Within r2SCAN, LaIrGeSi (Cmcm) is found to have a number of 4s electrons per germanium atom in filled states of 1.4, an occupied Ge 4s band center relative to the Fermi level of -8.80 eV, a number of 4p electrons per germanium atom in filled states of 2.8, an occupied Ge 4p band center relative to the Fermi level of -3.03 eV, a number of 3p electrons per silicon atom in filled states of 2.7 and an occupied Si 3p band center relative to the Fermi level of -3.75 eV.

Zr4Ir (#87) was studied in r2SCAN, where its ΔHf equals -0.40 eV atom⁻¹.

Within r2SCAN+rVV10, Rb2KVS4 (#59) is found to have a mean atoms-in-molecules (AIM) charge on Rb of 0.82 e, a mean atoms-in-molecules (AIM) charge on K of 0.86 e, a mean atoms-in-molecules (AIM) charge on V of 1.62 e and a mean atoms-in-molecules (AIM) charge on S of -1.03 e.

Within r2SCAN, NdPaO4 (#166) is found to have a volume of 13.8 A^3/atom.